Computed values

Task: estimate the r²SCAN+rVV10 result for a surface In atom (bonded to 3 P, and to Cl of the adsorbate; 0.2 Å below the adsorbate-free surface's top heavy atom) beside reacted Cl2 (split into Cl (on In) and Cl (on P)) on bare InP(110) surface (coverage 0.68 per nm²) (remark: other products may be lower).
Answer: d_min(In–P) 2.51 Å, length of the longest indium–phosphorus bond 2.66 Å and length of the In-Cl bond to the adsorbed species 2.37 Å